First-principles data

Within PW91, TiNi (I4/mmm, no. 139) is found to have a magnetic moment per atom of 0.04 Bohr magnetons per atom. Within DFT (PBEsol), GaAlNSb (P3m1) (on the lattice of GaAlNAs) is found to have a mean nearest-neighbour (NN) spacing of 2.048 Å and an average nearest-neighbor distance at the 4-coordinate Sb site of 2.505 Å. Within DFT (PBE), Li2VTaO6 (R3) (on the lattice of Li2NbTaO6) is found to have a theoretical band gap Eg of 2.79 eV. Within PET-OMat-S (machine-learned potential), MoWN₂ (P3m1, no. 156) is found to have a frequency of the lowest Γ-point optical mode (negative values denote imaginary frequencies) of 85.38 cm^-1.